a-InGaZnO (In:Ga:Zn = 1:4:1), O atom (bonded to 3 Ga; 3.42 Å from the defect) at interstitial H (charge -1; as H on metal; nearest metals Ga at 1.6 Å, Ga at 1.6 Å, Ga at 2.5 Å, Ga at 3.1 Å and Ga at 3.3 Å) by LAK on r2SCAN geometries (remark: such values missed their lab check; a learned potential made the glass; usually not the lowest form at this charge; includes a lasting rearrangement of the glass) -> NQCC C_Q for ¹⁷O 3.32 MHz
amorphous In-Ga oxide (In:Ga = 3:1), O atom (bonded to 2 In and 1 Ga; to 3 In and 1 Ga without the defect; 3.27 Å from the defect) at interstitial H (charge +1; as a hydroxyl; nearest metals In at 2.7 Å, In at 2.7 Å, In at 2.8 Å, In at 2.9 Å and In at 3.0 Å) by r2SCAN (remark: such values missed their lab check; a learned potential made the glass; includes a lasting rearrangement of the glass) -> NQCC C_Q for ¹⁷O 4.76 MHz, EFG asymmetry parameter η 0.53
In-Ga-O in the amorphous phase (In:Ga at. ratio 1:5), O atom (bonded to 2 In and 1 Ga; 1.52 Å from the defect) at interstitial H (charge +1; as a hydroxyl; nearest metals Ga at 2.3 Å, Ga at 2.5 Å, In at 2.8 Å, Ga at 2.8 Å and In at 3.3 Å) by LAK on r2SCAN geometries (remark: such values missed their lab check; a learned potential made the glass; includes a lasting rearrangement of the glass) -> NQCC C_Q for ¹⁷O -3.05 MHz
In-Zn-O in the amorphous phase (In:Zn at. ratio 2:1), O atom (bonded to 4 In at 2.09 to 2.27 Å), defect-free, quenched sample 4 by r2SCAN (remark: such values missed their lab check; a learned potential made the glass) -> NQCC C_Q for ¹⁷O -2.56 MHz, EFG asymmetry parameter η 0.50